compound & symmetry & case & theory & cleavage energy [J m-2] \\
\hline
trigonal Ga2TeSe & No. 164 & 2D sheet, number of layers: 2 & PBE+D3(BJ) & 0.28 \\
rhombohedral WSSe & No. 160 & 2D sheet, 1 monolayer & PBE+D3(BJ) & 0.58 \\
r-BN & - & 2D sheet, 1 monolayer & rev-vdW-DF2 & 0.36 \\
monoclinic HfPt3S3Se5 & No. 6 & 2D sheet, 1 monolayer & PBE+D3(BJ) & 0.50 \\